Calculated properties

- CaMg2Sb2 (space group P-3m1): GW (G₀W₀@PBE) calculated Eg^dir 2.013 eV
- Pb4Se3Te (space group Pmmm): HSE06 calculated Eg^dir 0.619 eV